Within ωB97M-V/SMD//B3LYP-D4, HCl-mediated In–P bond scission in the InP model cluster In(OH)2(H2O)-PH2 in water (with 3 extra waters treated explicitly, 1 mol L⁻¹ preassembled etchant, metal first coordinates the incoming group) (remark: this method missed its lab check; includes the metal's uptake of water; the metal may hold too few waters) is found to have an electronic energy of the product complex relative to the isolated reactants of -96.2 kJ/mol.
Within ωB97M-V/SMD//B3LYP-D4, the Si-O bond-breaking reaction in wet etching of borosilicate glass (modeled as a SiF3-OB(OH)2 cluster) by aqueous OH⁻ (explicit solvation by 3 further H2O, 1 mol dm⁻³ etchant, by an associative mechanism) (remark: this method missed its lab check) is found to have an electronic energy of the product complex relative to the isolated reactants of -166.0 kJ/mol.
the aqueous cleavage of the Si-N bond of Si(OPO(OH)2)(OH)2-NHSiH3 (a cluster model of nitride in phosphoric acid) by water (associative pathway in pure water, 3 extra explicit H2O) was studied in ωB97M-V/SMD//B3LYP-D4 (remark: this method missed its lab check), where its electronic energy of the product complex relative to the isolated reactants equals -125.5 kJ/mol.
the wet-etch step in which aqueous HF2⁻ cleaves the Si-Si dimer bond of SiF-Si on the H-capped nine-atom Si(100) cage representing silicon (explicit solvation by 3 further H2O, 1 mol dm⁻³ etchant, by an associative mechanism) was studied in ωB97M-V/SMD//B3LYP-D4 (remark: this method missed its lab check), where its electronic energy of the product complex relative to the isolated reactants equals -169.2 kJ/mol.
the aqueous cleavage of the Si-N bond of Si(NHSiH3)2F-NHSiH3 (a cluster model of silicon nitride) by water (3 further explicit waters, in pure water, associative path) was studied in ωB97M-V/SMD//B3LYP-D4 (remark: this method missed its lab check), where its electronic energy of the product complex relative to the isolated reactants equals -83.2 kJ/mol.
Within ωB97M-V/SMD//B3LYP-D4, the aqueous cleavage of the Si-Si bond of SiH2(OH)-SiH2PH2 (a cluster model of phosphorus-doped silicon) by HF2⁻ (explicit solvation by 3 further H2O, 1 mol dm⁻³ etchant, by an associative mechanism) (remark: this method missed its lab check) is found to have an electronic energy of the product complex relative to the isolated reactants of -168.6 kJ/mol.
Within ωB97M-V/SMD//B3LYP-D4, the breaking of the Ti-O bond in a cluster model of TiO2, Ti(OH)2F-OTi(OH)3, on reaction with F⁻ in the aqueous phase (3 additional explicit H₂O, etchant at 1 mol L⁻¹, path starting with binding of the new group at the metal center) (remark: this method missed its lab check; includes the metal's uptake of water; the metal may hold too few waters; forms with a further bridge, which can be much lower, were left out) is found to have an electronic energy of the product complex relative to the isolated reactants of -82.3 kJ/mol.
Within ωB97M-V/SMD//B3LYP-D4, the aqueous cleavage of the Si-N bond of Si(NH2)3-NHSiH3 (a cluster model of silicon nitride) by F⁻ (3 further explicit waters, etchant at 1 mol/L, associative path) (remark: this method missed its lab check) is found to have an electronic energy of the product complex relative to the isolated reactants of -56.9 kJ/mol.